crystal  symmetry  system  functional  result
orthorhombic AlIn3N2Sb2  Cmm2, #35  -  WC  DOS near E_F (about ±0.2 eV) 0.274 states/eV per atom
CaCu5-type Cu5Sr  -  (0001)-plane biaxial strain: +4.5%  r2SCAN  DOS near E_F (about ±0.2 eV) 0.401 states/eV per atom; strain energy per atom 22.57 meV atom⁻¹; mean in-plane normal stress in the tension-positive convention 4.960 GPa
β-AgLi  Pm-3m, #221  -  LDA (VWN)  DOS near E_F (about ±0.2 eV) 0.293 states/eV per atom
Hf3Ta  Pmm2  -  PBE  DOS near E_F (about ±0.2 eV) 1.081 states/eV per atom; ⟨v_F⟩ 3.164 10⁵ m/s
A15 Cr3Si  -  under +6.75% shear between [110] and [001]  PBEsol  DOS near E_F (about ±0.2 eV) 0.687 states/eV per atom; strain energy per atom 24.67 meV atom⁻¹; shear stress τ 10.39 GPa
Fe5Pt2Ni3  P2/m  at 12 GPa  r2SCAN  DOS near E_F (about ±0.2 eV) 0.542 states/eV per atom; spin polarization around the Fermi energy -48.30 %; largest local spin magnetic moment μ_spin 2.923 μ_B
B27 TiSi  -  ε = +1% along [010], all other strain components zero  PBEsol  DOS near E_F (about ±0.2 eV) 0.293 states/eV per atom; strain energy per atom 1.237 meV atom⁻¹; σ_uniaxial (tensile > 0) 2.781 GPa
monoclinic NiIrRu2  P2/m, #10  P = 5 GPa  PBE  DOS near E_F (about ±0.2 eV) 1.196 states/eV per atom; ⟨v_F⟩ 3.956 10⁵ m/s
cubic Fe2Ni  Fm-3m, #225  -  r2SCAN+rVV10  DOS near E_F (about ±0.2 eV) 0.777 states/eV per atom; ⟨v_F⟩ 3.474 10⁵ m/s; spin polarization around the Fermi energy -69.20 %; largest local spin magnetic moment μ_spin 3.064 μ_B
trigonal CdSiAsF  P3m1, #156  -  rev-vdW-DF2  DOS near E_F (about ±0.2 eV) 0.338 states/eV per atom
cubic AlAu  Fd-3m, #227  in the LiAl lattice  PBEsol  DOS near E_F (about ±0.2 eV) 0.542 states/eV per atom; ⟨v_F⟩ 7.467 10⁵ m/s
cubic InCu2Lu  Fm-3m, #225  in the LuAu2In lattice  revTPSS  DOS near E_F (about ±0.2 eV) 0.389 states/eV per atom; ⟨v_F⟩ 7.174 10⁵ m/s